r2SCAN with hybrid band edges run on a-Nb0.7Hf0.3O2.35–4H-SiC interface (remark: a learned potential made the glass) finished: valence-edge offset (barrier for holes) = 2.33 eV
r2SCAN with HSE06 band edges run on Sr3Co deposited on a-HfSiO4 (remark: a learned potential made the glass; doubtful) finished: p-type Schottky barrier = 5.22 eV
r2SCAN with HSE06 band edges run on Ga3Ag deposited on a-SiO2 (remark: a learned potential made the glass; doubtful) finished: p-type Schottky barrier = 5.14 eV
r2SCAN with HSE06 band edges run on NiSb deposited on a-SiO2 (remark: a learned potential made the glass; doubtful) finished: p-type Schottky barrier = 4.65 eV
r2SCAN with hybrid band edges run on a-Si0.7Be0.3O1.7–GaN interface (remark: a learned potential made the glass) finished: valence-edge offset (barrier for holes) = 1.54 eV
r2SCAN with HSE06 band edges run on Sr3Fe deposited on a-ZrO2 (remark: a learned potential made the glass; doubtful) finished: p-type Schottky barrier = 4.33 eV
r2SCAN with HSE06 band edges run on Pt3Y on amorphous Al2O3 (remark: a learned potential made the glass; doubtful) finished: p-type Schottky barrier = 3.74 eV
r2SCAN with HSE06 band edges run on MnSi deposited on a-ZrO2 (remark: a learned potential made the glass; doubtful) finished: p-type Schottky barrier = 3.84 eV
r2SCAN with HSE06 band edges run on MoW deposited on a-HfSiO4 (remark: a learned potential made the glass; doubtful) finished: p-type Schottky barrier = 4.49 eV
r2SCAN with HSE06 band edges run on HfIn on amorphous Al2O3 (remark: a learned potential made the glass; doubtful) finished: p-type Schottky barrier = 4.58 eV
r2SCAN with HSE06 band edges run on Ir3Ru deposited on a-ZrO2 (remark: a learned potential made the glass; doubtful) finished: p-type Schottky barrier = 3.18 eV
r2SCAN with HSE06 band edges run on Hf3In deposited on a-ZrO2 (remark: a learned potential made the glass; doubtful) finished: p-type Schottky barrier = 4.27 eV
r2SCAN with HSE06 band edges run on HfRe deposited on a-ZrO2 (remark: a learned potential made the glass; doubtful) finished: p-type Schottky barrier = 4.22 eV
r2SCAN with HSE06 band edges run on AuRh deposited on a-HfO2 (remark: a learned potential made the glass; doubtful) finished: p-type Schottky barrier = 3.04 eV
r2SCAN with HSE06 band edges run on NiTi deposited on a-HfSiO4 (remark: a learned potential made the glass; doubtful) finished: p-type Schottky barrier = 4.82 eV
r2SCAN with HSE06 band edges run on Cu3Hf deposited on a-SiO2 (remark: a learned potential made the glass; doubtful) finished: p-type Schottky barrier = 5.30 eV